DFT results

2H-CrS2 (P63/mmc), (0001) surface; r²SCAN; ionization energy 6.36 eV
AsGaPoZn (R3m), (112̄0) slab; r²SCAN; ionization energy 4.84 eV
BaYCuFeO5 (P4/nmm), (112) surface; r2SCAN+U; ionization energy 5.11 eV
InGaS3 (Cmc21), (010) surface; r2SCAN+rVV10; ionization energy 7.06 eV
O₆OsSb₂ (P1̄), (001) slab; r²SCAN; ionization energy 4.37 eV
Mo₂O₄Zn (Fd3̄m), (110) slab; r2SCAN+U; ionization energy 4.28 eV
cubic Cl₆Cs₂CuSb, (111) slab; r²SCAN; ionization energy 4.36 eV
α-gallium oxide, (0001) slab; r²SCAN; ionization energy 7.01 eV